Calculated properties

Ta9Au2 in I4/mmm, (001) facet; RPBE; energy of adsorption of CO (GGA-RPBE) -2.89 eV
Nb12N13 in I-4m2, (001) facet, slab: large; RPBE; energy of adsorption of CO (GGA-RPBE) -0.28 eV
Pr5Sn2Te2 in I4/mmm, (001) facet, slab: large; RPBE; energy of adsorption of CO (GGA-RPBE) -0.43 eV
ikunolite (Bi4S3) in R-3m, (0001) facet; RPBE; energy of adsorption of CO (GGA-RPBE) -0.01 eV; energy of adsorption of COOH (GGA-RPBE) 0.83 eV; E_ads(CO) − E_ads(COOH) (RPBE) -0.84 eV
InSb-IV in Cmcm, (001) facet; RPBE (remark: relaxed again to a c axis 6% longer than its try's); energy of adsorption of CO (GGA-RPBE) -0.02 eV; energy of adsorption of COOH (GGA-RPBE) 0.14 eV; E_ads(CO) − E_ads(COOH) (RPBE) -0.16 eV
Ni3Ga3Al in Ia-3d, (110) surface; RPBE; energy of adsorption of CO (GGA-RPBE) -1.08 eV
LuRh2Cd2 in I4/mmm, (001) surface; RPBE; energy of adsorption of CO (GGA-RPBE) -0.01 eV
Ta2BN in Cmcm, (010) facet; RPBE; energy of adsorption of CO (GGA-RPBE) -0.97 eV